First-principles data

r2SCAN+U run on monoclinic Na2UNpO6 (P21/c) finished: net moment = 0.00 μB per atom
r2SCAN+rVV10 run on monoclinic Na3Pu2HfSe6 (C2/m) finished: site moments (Pu) = 5.03 μB, site moments (Hf) = 0.15 μB
r2SCAN run on tetragonal Y2VIr4Si3 (P-4m2) finished: sizes of spin moments (with spin-orbit coupling, V) = 0.72 μB, net spin moment (with spin-orbit coupling) = 1.10 μB per formula unit
r2SCAN run on rhombohedral Fr2AgGa3F12 (R-3m) finished: energy above hull = 0.0 meV/atom, density = 5.63 g/cm³, formation energy with spin-orbit coupling = -2.800 eV/atom
r2SCAN run on orthorhombic LiCuMgS2 (Pccm) finished: volume = 19.2 Å³ per atom
r2SCAN run on trigonal NbNi2P2 (P-3m1) finished: mean Bader charge (Nb) = 1.44 e, mean Bader charge (Ni) = 0.10 e, mean Bader charge (P) = -0.82 e
HSE06 run on rhombohedral CrCl3·6H2O (R-3c) finished: calculated least direct gap = 5.10 eV
r2SCAN run on orthorhombic Ca2IrGe3 (Fmmm) finished: electrons per atom (filled shells, Ir 5d) = 8.4, band centre from the Fermi level (filled shells, Ir 5d) = -2.39 eV, electrons per atom (filled shells, Ge 4s) = 1.5, band centre from the Fermi level (filled shells, Ge 4s) = -8.76 eV, electrons per atom (filled shells, Ge 4p) = 3.2, band centre from the Fermi level (filled shells, Ge 4p) = -3.04 eV
HSE06 run on TlCa2BiCl8 (P2/m) finished: calculated least direct gap = 3.51 eV, calculated band gap with spin-orbit coupling = 2.57 eV, calculated least direct gap with spin-orbit coupling = 2.63 eV
r2SCAN+rVV10 run on orthorhombic Cu3NbTe2Se2 (Cmm2) finished: elastic constant (C11) = 88.5 GPa, elastic constant (C12) = 24.3 GPa, elastic constant (C13) = 21.4 GPa, elastic constant (C22) = 68.8 GPa, elastic constant (C23) = 19.5 GPa, elastic constant (C33) = 77.9 GPa
r2SCAN run on cubic PuSb4O12 (Im-3) finished: mean electron mass = 3.50 electron masses
r2SCAN+rVV10 run on C21H40N8O11 (P1) finished: calculated band gap = 4.77 eV
r2SCAN run on BaLaIr4Ge4 (P4/mmm) finished: elastic constant (C11) = 227 GPa, elastic constant (C12) = 85.6 GPa, elastic constant (C13) = 58.9 GPa, elastic constant (C33) = 90.9 GPa, elastic constant (C44) = 69.3 GPa, elastic constant (C66) = 96.2 GPa
r2SCAN+rVV10 run on rhombohedral TlErS2 (R-3m) finished: mean electron mass = 0.90 electron masses
r2SCAN run on paralstonite barium calcium carbonate finished: field gradient Vzz (Ba) = 3.75 ×10²¹ V/m², field gradient's asymmetry (Ba) = 0.14, quadrupole coupling size (Ba) = 21.4 MHz, highest NQR line (Ba) = 10.7 MHz, field gradient Vzz (Ca) = 1.22 ×10²¹ V/m², field gradient's asymmetry (Ca) = 0.82
r2SCAN run on orthorhombic YScNi2Al (Imm2) finished: quadrupole coupling size (Al) = 8.36 MHz, highest NQR line (Al) = 2.37 MHz